DFT results

Task: estimate the GGA-PBE result for a sheet of Ba2ZrSnP2Cl2 (remark: doubtful: it includes the strain energy of another functional's geometry).
Answer: mixing energy relative to isostructural BaSnPCl and BaZrPCl sheets -75.21 meV per atom